DFT results

Q: What does r2SCAN give for CdZn2Se2Te (P3m1)?
A: The average electron effective mass is 0.09 mₑ.

Q: What does TPSS give for Sr2HFCl2 (P-4m2)?
A: The average electron effective mass is 0.52 mₑ.

Task: estimate the r2SCAN result for half-Heusler TiIrSb (F-43m) (remark: doubtful: two programs disagree under PBEsol).
Answer: average electron effective mass 0.66 mₑ

Task: estimate the PBEsol result for ordered Cs0.25K0.25Na0.5C (Pmm2).
Answer: average electron effective mass 1.03 mₑ

Task: estimate the r2SCAN result for ordered ZnS0.25Se0.25Te0.5 (Amm2).
Answer: average electron effective mass 0.15 mₑ

Task: estimate the PBEsol result for BeZnTe2 (Pmn21).
Answer: average electron effective mass 0.37 mₑ

Task: estimate the r²SCAN+rVV10 result for Na2CaSnCl6 (R3).
Answer: average electron effective mass 1.46 mₑ

Task: estimate the r2SCAN result for Ba3MoO6 (C2/m).
Answer: average electron effective mass 0.88 mₑ

Task: estimate the LAK result for Na2TeCl4I2 (I4/m) (remark: doubtful).
Answer: average electron effective mass 0.18 mₑ

Q: What does r²SCAN+D3(BJ) give for Ga2Te2S3 (C2/m)?
A: The average electron effective mass is 0.39 mₑ.

Task: estimate the OFR2 result for LuNbS4 (P2/c).
Answer: average electron effective mass 1.18 mₑ

Q: What does HSE06 give for Al7P2As3Sb2 (R3m)?
A: The average electron effective mass is 0.33 mₑ.

Task: estimate the PBEsol result for Y3GaInN5 (Imm2).
Answer: average electron effective mass 0.14 mₑ

Q: What does r2SCAN give for MgTiRhAl (F-43m)?
A: The average electron effective mass is 1.38 mₑ.

Task: estimate the rev-vdW-DF2 result for Mg3Hf2TiIr3Ga3 (Imm2) (remark: doubtful).
Answer: average electron effective mass 1.65 mₑ

Task: estimate the r2SCAN result for LaTlOSe2 (Aem2).
Answer: average electron effective mass 1.20 mₑ

Q: What does HLE16 give for Na3TaSSe3 (R3m)?
A: The average electron effective mass is 3.59 mₑ.

Task: estimate the r2SCAN result for CsK2Au3 (P4/mmm) (remark: doubtful: the gap is so narrow that the bands may be inverted).
Answer: average electron effective mass 0.26 mₑ

Task: estimate the PBEsol result for CsMg2Cd2As3 (P4mm) (remark: doubtful: two programs disagree under PBEsol).
Answer: average electron effective mass 0.26 mₑ

Task: estimate the TASK result for BaCaScTaO6 (F-43m).
Answer: average electron effective mass 0.61 mₑ

Q: What does SCAN+rVV10 give for Pb2In2O5 (P4/mmm)?
A: The average electron effective mass is 0.33 mₑ.

Task: estimate the LDA result for ZrGeO4 (Cmmm).
Answer: average electron effective mass 0.37 mₑ

Q: What does PBEsol give for KBa2SbO (P4/mmm) (remark: doubtful: the gap is so narrow that the bands may be inverted)?
A: The average electron effective mass is 0.08 mₑ.

Task: estimate the LDA result for Mg2SeTe (R-3m).
Answer: average electron effective mass 0.24 mₑ